Calculated properties

GGA-PBEsol run on fcc rhodium, -1% isotropic strain within the (110) plane finished: density of states within about 0.2 eV of the Fermi level = 1.269 states/eV per atom, mean Fermi velocity = 6.242 10⁵ m/s, energy relative to the unstrained cell = 5.456 meV/atom, mean in-plane stress, positive in tension = -6.526 GPa
HSE run on tetragonal Ba2MgZnAs4 (barium magnesium zinc arsenide) (I-4m2) finished: calculated band gap = 0.20 eV
r²SCAN run on orthorhombic Ta3V3N10 (tantalum vanadium nitride) (Amm2), +1% biaxial strain parallel to (001), zero out-of-plane strain (remark: doubtful) finished: mean electron mass = 1.00 m_e
OFR2 run on PbSnCuSe3 (P21/m) finished: density of states within about 0.4 eV of the Fermi level = 0.398 states/eV per atom